First-principles data

compound, symmetry, case, theory, O–host binding energy for a single guest atom [eV], ΔV on adding one O atom [Å3], O-induced change in net cell magnetic moment (one atom added) [μ_B]
HfZr5N5, "C2/m, #12", interstitial O atom (O_i), r²SCAN, 4.89, -0.3, 0.00